DFT results

Task: estimate the transition-state theory with Eckart tunneling on ωB97M-V//ωB97X-D3(BJ) result for the gas-phase addition VOCl3 + BH3 → VH(BH2O)Cl3 (remark: not checked against measurements; one step's saddle wasn't found in DFT; overstated, as the saddle lies below the reactants; may be far slower at low pressure).
Answer: log10(k$_{∞}$/k$_{coll}$) at 100 °C -3.8, log10(k$_{∞}$/k$_{coll}$) at 200 °C -3.9, log10(k$_{∞}$/k$_{coll}$) at 300 °C -4.0 and log10(k$_{∞}$/k$_{coll}$) at 400 °C -4.0

Q: What does LAK on r2SCAN geometries give for an In atom (bonded to 4 O and 1 H; to 5 O without the defect; 2.00 Å from the defect) at an O vacancy holding one H (charge +1; as H on metal; the missing O was bonded to 3 In and 1 Zn; nearest metals Zn at 1.8 Å, In at 2.1 Å, In at 2.4 Å, In at 2.5 Å and Ga at 3.6 Å) in non-crystalline InGaZnO$_{4}$ (remark: such values missed their lab check, which had only other elements; a learned potential made the glass; the sign means little, as η is near 1)?
A: The ¹¹⁵In NMR quadrupolar coupling parameter C_Q is -250 MHz.

Q: What does optB88-vdW//rev-vdW-DF2 give for CH$_{3}$CH(O)CHN(CH$_{2}$)CH$_{2}$(ads) → CH$_{3}$CHCHN(CH$_{2}$)CH$_{2}$(ads) + O(ads) on Si-terminated NiSi$_{2}$(111) (remark: not checked against measurements)?
A: The reaction energy for separately adsorbed reactants and products is 0.09 eV.

Task: estimate the PBEsol on rescaled r2SCAN geometries result for interstitial C ($\mathrm{C_{i}}$) diffusion in TiSi (Pnma) (remark: not checked against measurements; reaching this path from the most stable site may cost more).
Answer: migration energy for three-dimensional diffusion excluding zero-point energy 1.80 eV and migration energy E$_{m}$ for three-dimensional diffusion including r2SCAN ZPE 1.78 eV

Q: What does DFT-HSE06 give for the O vacancy adjacent to La at the Hf position in baddeleyite-type HfO$_{2}$ (charge -2, spin 1/2, on the O site with 3 Hf at a mean 2.08 Å, about C1 symmetry)?
A: The net spin magnetization summed over all Hf sites is 0.61 electrons, the net spin magnetization summed over all La sites is 0.03 electrons and the net spin magnetization summed over all O sites is 0.36 electrons.

Q: What does rev-vdW-DF2 give for atomic F adsorbed on Al-terminated RuAl(100) (remark: this method missed its lab check on binding energies)?
A: The harmonic free energy of adsorption at 10 Pa and 200 °C is -4.93 eV, the harmonic free energy of adsorption at 10 Pa and 300 °C is -4.73 eV and the harmonic free energy of adsorption at 10 Pa and 400 °C is -4.53 eV.

Task: estimate the PBEsol on r2SCAN+rVV10 geometries result for an unsupported (001) nanosheet comprising 6 cationic layers of orthorhombic Pca21-Hf$_{0.5}$Zr$_{0.5}$O$_{2}$ (polar axis c, Hf and Zr in alternate planes, at +3% biaxial strain, with 1 × (OH⁻ added on the positive face and H⁺ added on the negative face) per 28 Å² cell) (remark: not checked against measurements; sensitive to the arrangement of H).
Answer: vacuum level difference between the polar faces (positive minus negative) 0.71 eV

Task: estimate the RPBE//rev-vdW-DF2 result for COH(a) → CO(a) + H(a) on the Si-terminated (111) face of TiSi$_{2}$, Strukturbericht C54.
Answer: forward activation barrier from the adsorbed reactant 0.73 eV

Task: estimate the r2SCAN on HSE06 geometries result for N on O's site next to interstitial H in monoclinic ZrO2 (P21/c) (charge +1, spin 1/2, on the O site with 3 Zr at a mean 2.09 Å, about C1 symmetry, nucleus: Zr with 6 O at 2.05 to 2.23 Å and 1 N at 2.37 Å, 2.37 Å from the atom with the most spin) (remark: this charge is never the stable one).
Answer: ⁹¹Zr quadrupole coupling constant C$_{Q}$ -36.7 MHz and spin-up minus spin-down electron count in the atom's Voronoi cell 0.006 electrons

Task: estimate the r2SCAN+rVV10 result for an O atom (in C2H8HfInO3; bonded to H, Hf and In) of the adsorbed product of the step Hf-O-H* + InMe3 → Hf-O-InMe2* + CH4 (earlier: HfCl4 binds at O-H and loses Cl as HCl, then H2O replaces the grafted group's Cl with OH, releasing HCl (three times)) on α-cristobalite SiO2(101) with 4.9 single silanols per nm² (coverage 0.61 per nm²) (remark: the product may have lower forms).
Answer: r(O-H) 0.96 Å, r(O-Hf) 2.03 Å, r(O-In) 2.35 Å and vertical distance above the highest heavy atom of the adsorbate-free surface 2.7 Å

Q: What does DFT-PBEsol give for Ag at the Σ7 (21-30)[0001] symmetric tilt grain boundary in hcp Ru (one solute atom per 0.61 nm²) (remark: only its sign in r2SCAN was checked against measurements; the host has moments that may be an artifact)?
A: The free-surface minus interface segregation energy per solute atom (Rice-Wang, negative = embrittling), with the solute at its as-cleaved surface site is -0.48 eV.

Q: What does rev-vdW-DF2//r2SCAN+rVV10 give for the reaction N-H* + Ru(tmm)(CO)3 → N-Ru(CO)3(tmm·H)* (Ru(tmm)(CO)3 = tricarbonyl(trimethylenemethane)ruthenium) at a full inhibitor layer of 2,2,6,6-tetramethyl-3,5-heptanedione (enol) (bound by Hthd + NH2* → C11H19O2* + NH3; 1.7 per nm²), less one molecule per cell, on amorphous Si$_{3}$N$_{4}$ with surface densities of 4.3 NH$_{2}$ and 4.3 NH per nm² (1.16 nm² cell) (remark: not checked against measurements; its edge-sharing tetrahedra may be unusually reactive; one patch of a glass that a learned potential made; the reference layer relaxed to a lower form; the slab has a lower form)?
A: The ΔE$_{rxn}$ (separated reactants → adsorbed products) is 0.05 eV.

Q: What does CCSD(T)//ωB97X-D3(BJ) give for the process e⁻ + MoH(CO)$_{2}$ → MoH(CO)⁻ + CO (DEA, gas phase) (remark: not checked against measurements; some of this molecule's thresholds have a large triples correction; a ground state's spin is unsure)?
A: The thermodynamic energy threshold E$_{thr}$ at 0 K is 0.63 eV.

Q: What does r2SCAN molecular dynamics give for one impact of a neutral 4 eV Xe atom on pristine platinum (111) surface (incident at 45° from the normal, on a line that passes 1.71 Å from Pt at the top and 0.47 Å from Pt at the top, slab at 0 K, depths below the host's highest atom, negative above it) (remark: one trajectory, not a mean)?
A: The projectile nearest-neighbour distance after 1.3 fs is 4.46 Å, the projectile nearest-neighbour distance after 27.2 fs is 4.05 Å, the projectile nearest-neighbour distance after 53.7 fs is 3.68 Å, the projectile nearest-neighbour distance after 80.2 fs is 3.23 Å, the projectile nearest-neighbour distance after 107.2 fs is 2.70 Å and the projectile nearest-neighbour distance after 136.2 fs is 2.34 Å.

Task: estimate the r2SCAN ΔSCF on r2SCAN+rVV10 geometries result for a surface Ir atom (bonded to 9 Ir, and to 2 C of the adsorbate; level with the adsorbate-free surface's top heavy atom; one of 3 alike) beside reacted Ru(EtCp)2 (split into C14H17Ru (on Ir) and H (on Ir)) on bare Ir(111) (coverage 0.98 per nm²) (remark: its lab check passed, but had no case like this; other products may be lower).
Answer: binding energy of the Ir 4f7/2 photoemission line (zero at the Fermi level, calibrated using one measured line) 60.64 eV, ΔE$_{B}$(Ir 4f7/2) relative to the substrate line -0.17 eV, ΔBE_initial(Ir 4f7/2) vs. substrate peak -0.30 eV and Ir 4f7/2 XPS shift due to final-state effects, measured from the substrate's own peak 0.13 eV

Task: estimate the PBE0-D3(BJ)/SMD//B3LYP-D4 result for the aqueous oxidation of the Ge-H bond of GeH(SiH3)F-H (a cluster model of SiGe) by HO2⁻ (3 further explicit waters, etchant at 1 mol/L, multistep oxidation) (remark: this method missed its lab check; the change with temperature is unreliable; ωB97M-V's barriers for Ge and SiGe are far above those from measured etch rates).
Answer: log10 of the per-bond transition state theory rate in s⁻¹ at 80 °C in 1 M etchant -2.3

Q: What does r2SCAN + Boltzmann transport give for C adatom on bcc Mo(111), one per surface cell (155 Å² surface cell) (remark: this method missed its lab check)?
A: The diffusivity of surface scattering, 1 - p (0 if perfectly specular) is 0.896, the Δρ·d per surface, thick-film limit is 10.35 μΩ cm nm, the cross section for diffuse scattering per defect is -9.4 Å² and the excess ρ·t over the clean surface for a normalized defect density of 1 nm⁻² is -1.08 μΩ cm nm.

Task: estimate the PBEsol on rescaled r2SCAN geometries result for cleavage fracture on (110) planes in NbC (Fm$\bar{3}$m) (cut between atomic planes 1.58 Å apart, with Nb and C outermost on both sides) (remark: not checked against measurements; may be of another magnetic state).
Answer: unrelaxed cleavage energy (total for both faces) 7.66 J/m2 and maximum traction under rigid separation (estimated at the r2SCAN peak-traction opening) 50.6 GPa

Task: estimate the DD-RSH-CAM result for Zn at the Si position in sinoite (Si$_{2}$ON$_{2}$).
Answer: nearest-neighbor Zn-O distance (charge state +4) 1.87 Å, Zn displacement from the ideal lattice site, charge state +4 2.12 Å, nearest-neighbor Zn-O distance (charge state +2) 1.78 Å, Zn displacement from the ideal lattice site, charge state +2 1.34 Å, nearest-neighbor Zn-O distance (charge state +1) 1.79 Å and Zn displacement from the ideal lattice site, charge state +1 0.20 Å

Task: estimate the HSE06 on r2SCAN geometries result for SiGe (F-43m) with N on 6.25% of the Si sites (1.5×10²¹ cm⁻³) (ordered alloy, periodic array of neutral dopants, at the undoped r2SCAN lattice, no spin-orbit coupling) (remark: not checked against measurements; its carriers are neither clearly free nor bound).
Answer: net magnetic moment per dopant 0.49 μ_B, local spin moment m_N 0.02 μ_B and magnetic moment on the ligands of N 0.09 μ_B

Q: What does DFT-r2SCAN give for an O atom (bonded to 3 In and 1 Zn; 2.97 Å from the defect) at an O vacancy holding two H (charge +2; as one H on metal and a hydroxyl; the missing O was bonded to 1 In and 2 Ga; nearest metals Ga at 2.0 Å, In at 2.0 Å, Ga at 2.5 Å, Zn at 3.5 Å and Ga at 3.5 Å) in In-Ga-Zn oxide (amorphous, 2:3:1 metal atomic ratio) (remark: such values missed their lab check; a learned potential made the glass)?
A: The ¹⁷O quadrupolar coupling constant C_Q is 1.33 MHz and the asymmetry parameter η of the electric field gradient tensor is 0.31.

Q: What does PBEsol on r2SCAN+rVV10 geometries give for rutile TiO2 with 2 Al for Ti and 1 O vacancy in 16 formula units (lowest arrangement found, (110) film at -1% biaxial strain, space group Fmm2, the ideal rutile cell's axes a ≤ b) (remark: not checked against measurements; the rutile cell can't hold a distortion that may lower it; for one orientation of the dopants)?
A: The average a-axis dynamical effective charge of oxygen is -2.71 e, the average Born effective charge of O along the b axis is -2.71 e and the Born effective charge along c averaged over all O ions is -3.41 e.

Q: What does RPBE//r2SCAN+rVV10 give for the reaction InMe3 → C3H8In* + H* (by C-H scission, on the surface's metal atoms; InMe3 = trimethylindium) on clean TiN(100) (1.16 nm² cell) (remark: not checked against measurements)?
A: The ΔE$_{rxn}$ (separated reactants → adsorbed products) is 1.40 eV.

Task: estimate the DFT-HSE06 result for interstitial Os in diamond cubic Si (Fd-3m) (charge 0, spin 1, about Td symmetry, nucleus: Si with 4 Si at 2.35 to 2.36 Å, 5.95 Å from the atom with the most spin, mean of 12 alike) (remark: the isotropic part lacks core polarization).
Answer: isotropic part of the ²⁹Si hyperfine tensor -3.68 MHz and ²⁹Si anisotropic HFCC A$_{aniso}$ (A∥ = A$_{iso}$ + 2A_aniso) -0.35 MHz